Task: estimate the LC-ωPBE-D3(BJ)/SMD//B3LYP-D4 result for the aqueous reaction Si(NH₂)₂(OH)-NHSiH₃ + HF₂⁻ (Si–N scission, SiN_x cluster model) (A-type (associative) path, +1 explicit H2O, 1 M etchant) (remark: this method missed its lab check; the change with temperature is unreliable; probably overstates the barrier, as another protonated group would leave first; with so few waters the barrier may be far off; ωB97M-V's Si-N barriers are far below those from measured etch rates).
Answer: log₁₀(k_TST/s⁻¹) per bond (80 °C, [etchant] = 1 M) 3.0

Q: What does PBEsol on r2SCAN geometries give for an Os substitutional on C in ZrC (No. 225) (remark: not checked against measurements)?
A: The defect formation energy of dissolved Os, carbon chemical potential from diamond, Os from its bulk is 7.35 eV.

Q: What does r2SCAN meta-GGA give for oxygen vacancy near the interface of silicon (001) with HfSiO₄ (interface 2 (lower Si (001) face vs. HfSiO₄), 1.2 Å into a-HfSiO₄, site with bonds to 1 Hf and 1 Si) (remark: one site in one model; one charge is only metastable; the same calculation in HSE06 missed its lab check)?
A: The ε(+1/0) − E_VBM, Si is -0.56 eV.

Q: What does GGA-PBEsol give for the Ti_2 cluster on H-terminated 4H-SiC(0001) (one H per top-layer Si atom) (lowest-energy configuration found, surface reaction allowed) (remark: the same calculation in r2SCAN+rVV10 missed its lab check; it reacts with the surface, and a lower structure may well be missing)?
A: The average adatom–adatom binding energy per atom of the cluster, isolated-adatom reference (positive = attractive) is 1.33 eV.

Task: estimate the result of a mean-field microkinetic model on optB88-vdW//rev-vdW-DF2 (worse than guessing on published processes) for thermal ALD of Ti5Si3 on Si/Ti-terminated Ti5Si3(0001) from Ti(CH3)2Cp2, then SiH3N(CH3)2 (doses: 10 Pa for 2 s then 100 Pa for 10 s, with 5 s purges) (remark: this model missed its lab check; the model has no sink for the precursor's carbon, so any that stays limits growth; no growth of Ti5Si3, with solid SiC favoured; that may be false, as this functional puts deposition too far uphill).
Answer: net per-cycle Si growth at 300 °C 0.00 atoms/nm², net per-cycle Ti growth at 300 °C 0.00 atoms/nm², net per-cycle Si growth at 400 °C 0.00 atoms/nm² and net per-cycle Ti growth at 400 °C 0.00 atoms/nm²

Task: estimate the r2SCAN+rVV10 result for the band of the Ga-O stretch of OH bonded to Ga (one mode per cell) at the reacting site before the step O-AlCl2* + H2O → O-AlCl(OH)* + HCl (earlier: AlCl3 monomer binds at O-H and loses Cl as HCl) on amorphous InGaZnO₄ surface model (OH coverage = 6.9 nm⁻²) (in-plane cell area of 1.2 nm²) (remark: such values missed their lab check in r2SCAN+rVV10; one small patch, and a learned potential made the glass).
Answer: band position (harmonic approximation) 628 1/cm

Q: What does r2SCAN meta-GGA give for Sb on Mg's site in MgZnO2 (Pmc21) (an ordered alloy)?
A: The Sb–O nearest-neighbour bond length for charge +3 is 1.91 angstrom, the Δr(Sb) from the lattice site, q = +3 is 0.25 angstrom, the Sb–O nearest-neighbour bond length for charge +1 is 2.02 angstrom and the Δr(Sb) from the lattice site, q = +1 is 0.14 angstrom.

Task: estimate the r2SCAN with a full core hole result for an O atom (neighbours Ga at 1.78 Å (which has 4 O), Ga at 1.79 Å (4 O); 3.26 Å from the defect) at an O vacancy (charge 0; the missing O was bonded to 1 In and 2 Ga; nearest metals Ga at 1.4 Å, In at 2.0 Å, Ga at 2.7 Å, Ga at 2.9 Å and Ga at 3.3 Å) in amorphous indium gallium oxide with an atomic In:Ga ratio of 1:5 (remark: such values missed their lab check; a learned potential made the glass).
Answer: O K-edge XANES onset shift (same atom, with defect minus without) -1.18 eV and O K-edge NEXAFS centroid shift referenced to the same atom without the defect 0.00 eV